DFT results

BaNiC2 (space group Amm2) / r2SCAN + SOC (remark: The undoped crystal's own electrons and holes change the coefficient by 10 μV/K or more up to 10¹⁸ per cm³ at 300 K, up to 10²⁰ at 600 K and up to 10²⁰ at 900 K, and the second set's often at heavier doping and lower temperature too. Those values, of which some even have their sign reversed, hang on the gap, and on giving electrons and holes the same relaxation time. r2SCAN usually makes a gap too narrow. HSE06 gives these bands a gap of 0.77 eV) / intrinsic thermopower at 300 K with a scattering rate proportional to the density of states: 290 μV K⁻¹ / intrinsic thermopower at 600 K with a scattering rate proportional to the density of states: 83 μV K⁻¹ / intrinsic thermopower at 900 K with a scattering rate proportional to the density of states: 1 μV K⁻¹
NaLaTiO4 (space group P4/nmm), electron transport / r2SCAN + SOC / maximum power factor divided by relaxation time at 300 K: 8.9 ×10¹⁰ W/(m K² s) / maximum power factor divided by relaxation time at 600 K: 17 ×10¹⁰ W/(m K² s) / maximum power factor divided by relaxation time at 900 K: 24 ×10¹⁰ W/(m K² s)
K3AuSe2 (space group R-3c), 300 K / r2SCAN+rVV10 / cubic-to-harmonic force ratio in percent at classical thermal displacements: 28 / four-phonon percentage of the total scattering rate of heat-carrying phonons: 9 / off-diagonal contribution to lattice thermal conductivity in percent: 9
Bi3AsS6 (space group P2_1/m), electron transport / r2SCAN + SOC (remark: The undoped crystal's own electrons and holes change the coefficient by 10 μV/K or more up to 10¹⁸ per cm³ at 600 K and up to 10¹⁹ at 900 K, and the second set's often at heavier doping and lower temperature too. Those values hang on the gap, and on giving electrons and holes the same relaxation time. r2SCAN usually makes a gap too narrow. HSE06 gives these bands a gap of 0.95 eV) / S at carrier concentration 1e+18 cm⁻³ and T = 600 K: -475 μV K⁻¹ / S at carrier concentration 1e+19 cm⁻³ and T = 600 K: -321 μV K⁻¹ / S at carrier concentration 1e+20 cm⁻³ and T = 600 K: -139 μV K⁻¹ / S at carrier concentration 1e+21 cm⁻³ and T = 600 K: -36 μV K⁻¹
RbIO4 (space group I41/a) / r2SCAN / root-mean-square displacement of rubidium along the c axis at 298 K: 0.144 Å / root mean square atomic displacement (Rb, ⊥ c, 298 K): 0.151 Å / root-mean-square displacement of iodine along the c axis at 298 K: 0.136 Å / root mean square atomic displacement (I, ⊥ c, 298 K): 0.128 Å / root-mean-square displacement of oxygen along the c axis at 298 K: 0.167 Å / root mean square atomic displacement (O, ⊥ c, 298 K): 0.166 Å
gallium(III) iodide (GaI3) (space group P2_1/c) / r2SCAN+rVV10 / vibrational contribution to the free energy at 50 K: 15 meV/atom / vibrational contribution to the free energy at 100 K: 5 meV/atom / vibrational contribution to the free energy at 200 K: -31 meV/atom / vibrational contribution to the free energy at 298 K: -79 meV/atom / vibrational contribution to the free energy at 600 K: -269 meV/atom / vibrational contribution to the free energy at 1000 K: -581 meV/atom
La6BO6N3 (space group Cmcm), electron transport / r2SCAN + SOC / S at carrier concentration 1e+18 cm⁻³ and T = 300 K: -476 μV K⁻¹ / S at carrier concentration 1e+19 cm⁻³ and T = 300 K: -280 μV K⁻¹ / S at carrier concentration 1e+20 cm⁻³ and T = 300 K: -102 μV K⁻¹
Be2PN3 (space group Cmc2_1) / r2SCAN / optical permittivity ε_opt: 4.35 / ε_ion: 4.33 / refraction index: 2.08 / birefringence δ: 0.050 / R (below Eg): 0.124 / electronic polarisability: 5.90 Å³ per formula unit
Mg3AsN (space group P4/mbm) / r2SCAN + SOC / a-axis electrical conductivity per relaxation time σ/τ of the undoped material at 900 K: 3.5e-05 ×10¹⁸ per Ω m s / c-axis electrical conductivity per relaxation time σ/τ of the undoped material at 900 K: 3.9e-05 ×10¹⁸ per Ω m s
BeZnSn2As4 (space group I-42m), electron transport / r2SCAN + SOC (remark: The undoped crystal's own electrons and holes change the coefficient by 10 μV/K or more up to 10¹⁸ per cm³ at 600 K and up to 10¹⁹ at 900 K, and the second set's often at heavier doping and lower temperature too. Those values hang on the gap, and on giving electrons and holes the same relaxation time. r2SCAN usually makes a gap too narrow. HSE06 gives these bands a gap of 0.73 eV) / maximum S²σ/τ at 300 K for abs(S) ≥ 100 μV/K: 3.3 ×10¹⁰ W/(m K² s) / maximum S²σ/τ at 600 K for abs(S) ≥ 100 μV/K: 12 ×10¹⁰ W/(m K² s) / maximum S²σ/τ at 900 K for abs(S) ≥ 100 μV/K: 29 ×10¹⁰ W/(m K² s)
La3SnO (space group Pm-3m) / PBEsol + SOC / bulk resistivity at room temperature: 33.0 μΩ-cm
BaCaSbF7 (space group P21/c) / r2SCAN (remark: without LO-TO splitting) / ω_max(Γ): 510 cm^-1
SrCaZnBi2 (space group Cmc21), holes / r2SCAN + SOC (remark: The undoped crystal's own electrons and holes change the coefficient by 10 μV/K or more up to 10¹⁹ per cm³ at 300 K, up to 10²⁰ at 600 K and up to 10²⁰ at 900 K, and the second set's often at heavier doping and lower temperature too. Those values, of which some even have their sign reversed, hang on the overlap, and on giving electrons and holes the same relaxation time. r2SCAN can close a real gap. HSE06 gives these bands no gap) / maximum power factor divided by relaxation time at 300 K: 1.8 ×10¹⁰ W/(m K² s) / maximum power factor divided by relaxation time at 600 K: 6.2 ×10¹⁰ W/(m K² s) / maximum power factor divided by relaxation time at 900 K: 11 ×10¹⁰ W/(m K² s)
Sr2TmTaO6 (space group P21/c) / r2SCAN (remark: without LO-TO splitting) / ω_max(Γ): 815 cm^-1
Ga2TaSbO8 (space group Cmmm), 600 K / r2SCAN / intragranular κ_lat along the a axis (grain size 100 nm): 5.2 W/mK / lattice thermal conductivity along the b axis within a single 100 nm grain: 3.6 W/mK / κL along c in a single 100 nm grain: 7.0 W/mK
Ba2PbUO6 (space group Fm-3m) / r2SCAN + SOC (remark: The undoped crystal's own electrons and holes change the coefficient by 10 μV/K or more up to 10¹⁸ per cm³ at 900 K, and the second set's often at heavier doping and lower temperature too. Those values hang on the gap, and on giving electrons and holes the same relaxation time. r2SCAN usually makes a gap too narrow. HSE06 gives these bands a gap of 2.46 eV) / Seebeck coefficient α at 600 K without doping: 1010 μV K⁻¹ / Seebeck coefficient α at 900 K without doping: 705 μV K⁻¹
Y4N2Te2Se (space group C2/m) / r2SCAN + SOC (remark: The undoped crystal's own electrons and holes change the coefficient by 10 μV/K or more up to 10¹⁸ per cm³ at 600 K and up to 10¹⁹ at 900 K, and the second set's often at heavier doping and lower temperature too. Those values hang on the gap, and on giving electrons and holes the same relaxation time. r2SCAN usually makes a gap too narrow. HSE06 gives these bands a gap of 1.05 eV) / intrinsic thermopower at 600 K with a scattering rate proportional to the density of states: 275 μV K⁻¹ / intrinsic thermopower at 900 K with a scattering rate proportional to the density of states: 167 μV K⁻¹
Ba2ZnHfS5 (space group Cmc2_1), 600 K / r2SCAN+rVV10 / cubic-to-harmonic force ratio in percent at classical thermal displacements: 28 / four-phonon percentage of the total scattering rate of heat-carrying phonons: 18 / off-diagonal contribution to lattice thermal conductivity in percent: 24
Cs3Ba2USe6 (space group C2/m), 300 K / r2SCAN+rVV10 / median free path ℓ of the phonons that carry heat: 17 nm / v_median of heat-carrying phonons: 1.4 km s⁻¹ / median heat-carrier lifetime: 11 ps
SrZn(OH)4·H2O (space group P-1) / r2SCAN / optical permittivity ε_opt: 2.53 / ε_ion: 3.68 / refraction index: 1.59 / birefringence δ: 0.023 / R (below Eg): 0.052 / electronic polarisability: 10.5 Å³ per formula unit
MgCuP (space group Pnma), electrons / HSE06 + SOC / S at carrier concentration 1e+18 cm⁻³ and T = 600 K: -392 μV K⁻¹ / S at carrier concentration 1e+19 cm⁻³ and T = 600 K: -296 μV K⁻¹ / S at carrier concentration 1e+20 cm⁻³ and T = 600 K: -123 μV K⁻¹
L12 Pt3Ag, 600 K / r2SCAN / cubic-to-harmonic force ratio in percent at classical thermal displacements: 22 / four-phonon percentage of the total scattering rate of heat-carrying phonons: 16 / off-diagonal contribution to lattice thermal conductivity in percent: 8
Ba4SnP4 (space group P4_2/nmc) / HSE06 / optical permittivity ε_opt: 7.36 / refraction index: 2.71 / birefringence δ: 0.000 / R (below Eg): 0.213 / electronic polarisability: 47.9 Å³ per formula unit
Co (space group Fm-3m) / r2SCAN / rms atomic displacement of cobalt per Cartesian direction at 298 K: 0.063 Å